DFT results

Compound, Case, Functional, Remark, "O 1s core ionization energy (relative to the vacuum level of the surface with no adsorbate, calibrated using one experimental peak) [eV]", O 1s CLS relative to the substrate component [eV]
α-cristobalite SiO2(101) with 4.9 single silanols per nm², "surface O atom (bonded to Si, and to Hf of the adsorbate; 0.3 Å below the adsorbate-free surface's top heavy atom) beside the adsorbed product of the step O-Hf(NEtMe)3* + MeOH → O-Hf(NEtMe)2(OMe)* + HNEtMe (earlier: Hf(NEtMe)4 binds at O-H and loses NEtMe as HNEtMe), coverage 0.61 per nm²", PBEsol ΔSCF on r2SCAN+rVV10 geometries, "its lab check passed, but had no case like this; the product may have lower forms", 536.38, -1.56